Computed values

ordered CuGa0.5Al0.5O2 [P-3m1], biaxial ε∥ = +2.4%, (10-10) plane; LDA+U; energy relative to the unstrained cell 16.24 meV/atom; mean in-plane stress, positive in tension 10.21 GPa
CuAu-ordered Ga2PAs [P-4m2], -0.5% uniaxial strain along [001]; DFT-PBEsol; energy relative to the unstrained cell 0.166 meV/atom; uniaxial stress, positive in tension -0.438 GPa
LuTaO4 [P2/c], biaxial ε∥ = -1.5%, (001) plane; PET-OMAD-S (machine-learned potential); energy relative to the unstrained cell 3.085 meV/atom; mean in-plane stress, positive in tension -2.832 GPa
TiPtSiGe [Pmc21], +4.5% biaxial strain in the (001) plane, other dimensions held; PET-OMAD-S (machine-learned potential) (remark: doubtful: it relaxed to a cell whose proportions differ from the given one's by over 8%); energy relative to the unstrained cell 55.28 meV/atom; mean in-plane stress, positive in tension 11.34 GPa
beta-Ge3N4 [P63/m], -4.5% biaxial strain in the (0001) plane, other dimensions held; DFT-PBEsol; energy relative to the unstrained cell 80.77 meV/atom; mean in-plane stress, positive in tension -23.90 GPa
CoPd2Au2Cu [Pm], biaxial ε∥ = -2%, (001) plane; EAM (force field); energy relative to the unstrained cell 10.35 meV/atom; mean in-plane stress, positive in tension -5.960 GPa
NaGe5 [P-42_1m], [110] axis strained uniaxially by +2%; DFT (LDA) (remark: doubtful); energy relative to the unstrained cell 3.174 meV/atom
CdHgZnSe3 [Imm2], -2.25% axial strain along [100] at fixed cross-section; DFT-PBEsol; energy relative to the unstrained cell 3.826 meV/atom; uniaxial stress, positive in tension -1.969 GPa